Computed values

r²SCAN predicts that an In atom (bonded to 5 O; to 6 O without the defect; 3.60 Å from the defect) at interstitial H (charge -1; as a hydroxyl; nearest metals Ga at 2.4 Å, Ga at 2.5 Å, Zn at 2.5 Å, Ga at 2.8 Å and In at 2.8 Å) in amorphous InGaZnO4 (cooled at 3 K/ps) (remark: not checked against measurements; a learned potential made the glass; the structure isn't a minimum in HSE06; metals trap two of the electrons, and in HSE06 such forms are almost never as stable as charge +1; includes a lasting rearrangement of the glass; without the cell's charged background, about 0.2 eV higher per unit of positive charge; with the core hole its sign may differ) has an initial-state contribution to the In 1s binding energy shift from the average over In atoms in the defect-free film of 0.45 eV and an In 1s binding energy shift in the initial-state approximation, relative to the same atom without the defect of 0.64 eV.